Calculated properties

| crystal | space group | system | functional | energy of substitution [eV] |
|---|---|---|---|---|
| Cu2InGaSe4 | I-4 | Hg replacing Ga, 1 in 4 | DFT-PBEsol | 1.17 |
| La2SnS5 | Pbam | Bi replacing Sn, 1 in 4 | PET-OMAD-S (machine-learned potential) | 0.71 |